We ran CCSD(T)//ωB97X-D3(BJ) on the ionizing electron–Y(OH) collision yielding OH⁺ + Y + 2e in the gas phase (remark: not checked against measurements; an atom's spin-orbit lowering may be too small) and found that its thermodynamic threshold energy at 0 K is 18.67 eV.

When the reaction Hf(NMe2)4 → Hf(NMe2)3* + NMe2* (Hf(NMe2)4 = tetrakis(dimethylamido)hafnium) at a full inhibitor layer of (dimethylamino)trimethylsilane (bound by SiMe3(NMe2) → SiC5H14N* + ½ H2; 2.0 per nm²) on clean cobalt (0001) surface (1.47 nm² of surface per supercell) is calculated with rev-vdW-DF2//r2SCAN+rVV10 (remark: not checked against measurements; a structure isn't fully relaxed; from a constrained structure, not a true saddle; the inhibitors move aside, over an unknown barrier), the ΔE‡ relative to the separated reactants is 1.56 eV and the activation barrier relative to the adsorbed state is 2.28 eV.

When SnO2 (P42/mnm) with F on 1.56% of the O sites (8.6×10²⁰ cm⁻³) (periodic array of neutral dopants, at the undoped r2SCAN lattice, no spin-orbit coupling) is calculated with r2SCAN meta-GGA (remark: not checked against measurements), the doping-induced valence band edge shift (aligned at the host cores) is -0.031 eV, the unfolded weight at the valence band edge Ev is 97 %, the F contribution to the valence band maximum is 0.1 %, the conduction-band shift ΔEc relative to the undoped crystal, aligned at the host cores is -0.082 eV, the spectral weight retained by the conduction band edge is 99 % and the projection of the CBM state onto F is 0.4 %.

When the etch step COF2(g) → COF (on 1 Ge) + F (on 1 Ge) (COF2 breaking its C-F bond) on clean Ge(100)-p(2×2) surface with buckled dimers (simulation box with 1.28 nm² in-plane area) is calculated with r2SCAN+rVV10, the difference in outward supercell dipole between the transition state and the starting surface (TS minus surface) is -0.31 e Å, the Hirshfeld charge on the reacting C atom at the transition state is 0.17 e, the Hirshfeld charge on the reacting F atom at the transition state is -0.18 e and the outward dipole moment of the cell with the products adsorbed, relative to the unreacted surface is -0.49 e Å.

We ran r2SCAN+rVV10 on O-deficient, Lu-doped monoclinic Hf0.5Zr0.5O2 (P21/c), 6.25% of cation sites holding Lu and 1.56% of O sites empty for charge neutrality (εxx = εyy = 0% referred to the polar phase's (001) plane, this phase's own lowest-energy orientation, one SQS realization, Hf15Zr15Lu2O63) and found that its effective coordination number of Lu is 6.3, its mean bond length around Lu is 2.200 Å, its effective coordination number of Hf is 6.7, its mean bond length around Hf is 2.125 Å, its effective coordination number of Zr is 6.6 and its mean bond length around Zr is 2.137 Å.

When an O atom (bonded to 3 In and 1 Ga; to 2 In and 1 Ga without the defect; 3.46 Å from the defect) at interstitial H (charge -1; as H on metal; nearest metals In at 1.8 Å, In at 2.0 Å, Ga at 3.3 Å, Ga at 3.4 Å and Ga at 3.5 Å) in amorphous ternary oxide containing indium and gallium in a mole ratio of 3 to 1 is calculated with HSE06 on r2SCAN geometries (remark: such values missed their lab check; a learned potential made the glass; usually not the lowest form at this charge; includes a lasting rearrangement of the glass), the oxygen-17 quadrupolar coupling C_Q is 2.56 MHz.

We ran B2GP-PLYP-D3(BJ)//ωB97X-D3(BJ) on electron-impact cracking of InHI gas to InI⁺ + H + 2e⁻ (remark: not checked against measurements) and found that its thermodynamic threshold energy at 0 K is 9.46 eV.

When a freestanding 1.12-nm-thick (112)-oriented thin film of TaAs (space group I41md) (asymmetric slab of 10 atomic layers, Ta-terminated top surface) is calculated with RPBE on rescaled r2SCAN geometries (remark: functionals differ widely on its moments), the N(EF) is 0.662 states/(eV atom).